First-principles data

At the PBEsol ΔSCF on r²SCAN+rVV10 geometries level, a C atom (bonded to 3 H and C; C-C 1.48 Å) of intact adsorbed acetylacetone (enol) on F/AlN(0001) at θ = 0.75 F per surface Al (1.00 nm⁻² coverage) (remark: not checked against measurements; the slab has an unscreened polarization field; a bond of the surface opens) shows a C 1s binding energy shift relative to C bonded to 3 H and C in gas-phase Hacac (1.49 Å from its heavy neighbor) of 0.05 eV.